Calculated properties

crystal  case  functional  remark  transition-state level on the energy profile, with the gas-phase reactant as zero [eV]
the reaction Ru(C6H6)(chd)* → Ru(cyclo[CH2CHCHCHCHCH])(C6H6)* + H* on Ru(0001) precovered with 3.8 NH per nm²  1.59 nm² cell, chd: 1,3-cyclohexadiene  rev-vdW-DF2  this method missed its lab check on clean surfaces' barriers; any barrier to entering the layer is left out  0.04
Si2H6(a) → SiH3SiH2(a) + H(a) on the Mo(110) surface with a preadsorbed chlorine density of 5.3 atoms/nm²  simulation cell of 1.12 nm² in the surface plane  rev-vdW-DF2  this method missed its lab check on clean surfaces' barriers  -2.62
reaction Rh(cod)(Cp)* → Rh(cyclo[CH2CH2CHCHCH2CHCHCH])(Cp)* + H* on Rh(111) precovered with 10.2 H per nm²  1.57 nm² cell, cod: 1,5-cyclooctadiene  optB88-vdW//rev-vdW-DF2  the same calculation in rev-vdW-DF2 missed its lab check on clean surfaces' barriers; any barrier to entering the layer is left out  -0.63